With DFT (LDA), we obtain for GaB<sub>2</sub>N<sub>2</sub>P (space group P3m1) (in the AlB<sub>2</sub>N<sub>2</sub>P lattice) an electron effective mass of 0.40 m_e.

With TPSS, we obtain for Sr<sub>2</sub>TiCrO<sub>6</sub> (space group P4/mmm) ((001) plane strained biaxially by -2.25%) a density of states within about 0.2 eV of the Fermi level of 0.274 states/eV per atom, a spin polarisation near the Fermi level of 99.84 % and a largest spin moment on one atom of 1.830 μB.

Calculations on HfZr<sub>5</sub>N<sub>6</sub> (space group C2/m) ((010) plane strained biaxially by +0.75%) with DFT (PBEsol) yield a volume of 12 Å³/atom.

Calculations on Lu4HfO4Se4 (space group C2/m) with DFT (r2SCAN) yield a calculated band gap of 1.2 eV.

Calculations on In<sub>2</sub>GaAlS<sub>5</sub>O (space group Cm) (uniaxial strain ∥ [010]: -1.2%) with optB88-vdW yield an electron effective mass of 0.18 m_e.

Calculations on LiInBr<sub>4</sub> (space group Cmmm) with DFT (LDA) yield a volume of 26 Å³/atom.

With HSE06@PBE, we obtain for a sheet of InS (+1.5% uniaxial strain in its plane, at right angles to a shortest lattice vector) an ionization potential of 6.9 eV.

With RPBE, we obtain for Y<sub>2</sub>AlP<sub>3</sub> (space group P-6m2) (remark: doubtful: it includes the strain energy of another functional's geometry) a formation energy of -0.9 eV/atom.

Calculations on ScBN<sub>2</sub> (space group P3m1) with SCAN (remark: doubtful) yield an electron effective mass of 0.87 m_e.

Calculations on SrAl<sub>4</sub> (space group I4/mmm) ((100) plane strained biaxially by +0.8%) with DFT (r2SCAN) yield a density of states within about 0.2 eV of the Fermi level of 0.238 states/eV per atom, an energy relative to the unstrained cell of 0.941 meV/atom and a mean in-plane stress, positive in tension of 0.866 GPa.

With PBE+U, we obtain for Gd3Au4Zn7 (space group Immm) a lattice constant a of 4.394 Å, a lattice constant b of 9.491 Å and a lattice constant c of 12.96 Å.

With DFT (LDA), we obtain for cesium strontium iodide (CsSrI<sub>3</sub>) (space group Cm) a calculated band gap of 3.6 eV.